## Nb₂Ti₃Ni₃Li₄O₁₆ (No. 1)
r²SCAN+U results
K0: 117 GPa

## InAlN2 (P3m1)
r2SCAN results
K0: 168 GPa

## MgMnSe2 (R-3m)
r2SCAN results
K0: 68 GPa

## antiperovskite NiMn₃N (No. 221)
r2SCAN results
K0: 137 GPa

## AlNi₄Si₃ (No. 6)
r2SCAN results
K0: 172 GPa

## In₂Ir₂Ac (No. 139)
r²SCAN+rVV10 results
K0: 120 GPa

## DyCsO₂ (No. 194)
r2SCAN results
K0: 88 GPa

## ZnFeO4 (P2/c)
r2SCAN results
K0: 158 GPa

## In₅CuCa (No. 123)
r2SCAN results
K0: 52 GPa

## MgAl2GeN4 (Pmn21)
r2SCAN results
K0: 187 GPa

## Nb₂ScO₆ (No. 14)
r2SCAN results
K0: 211 GPa

## Al₃Ra₃N₅ (No. 15)
r2SCAN results
K0: 83 GPa